- Sc<sub>2</sub>SeTe<sub>2</sub>, two-dimensional (2D) nanosheet, +3% uniaxial strain in its plane, at right angles to a shortest lattice vector: GGA-PBEsol calculated VBM–CBM gap 0.66 eV